Computed values

We ran r²SCAN on KLi2Sb (Fm-3m) and found that its formation energy is -0.64 eV/atom.
We ran GGA-PBEsol on ScIrSi3 (I4mm) and found that its formation energy is -0.68 eV/atom.
We ran PET-MAD-S 1.6 (machine-learned potential) on CdCuSi (P63/mmc) and found that its formation energy is 0.25 eV/atom.
We ran r²SCAN on HfMoCN (P3m1) and found that its formation energy is -0.70 eV/atom.
We ran LAK on CoAgAl3 (P3m1) (remark: doubtful: it includes the strain energy of another functional's geometry) and found that its formation energy is -0.07 eV/atom.
When RhCuAl2 (Fm-3m) is calculated with PET-OMat-S (machine-learned potential), the formation energy is -0.62 eV/atom.
When Pb2SnSTe2 (P-3m1) is calculated with GGA-PBEsol, the formation energy is -0.39 eV/atom.
We ran LDA on ZrVSi2 (P4/mmm) and found that its formation energy is -0.25 eV/atom.
We ran revPBE+D3(BJ) on NaAlGa (P4/nmm) (remark: doubtful: it includes the strain energy of another functional's geometry) and found that its formation energy is -0.05 eV/atom.
We ran PBE+D3(BJ) on NaCl-type SrS and found that its formation energy is -2.33 eV/atom. When it is measured, the formation enthalpy is -452.7 kJ/mol (cubic, 298 K).
We ran PET-MAD-S 1.6 (machine-learned potential) on WSiAs (P4/nmm) and found that its formation energy is -0.08 eV/atom.
We ran LAK on ScYN2 (P4/nmm) (remark: doubtful: it includes the strain energy of another functional's geometry) and found that its formation energy is -1.94 eV/atom.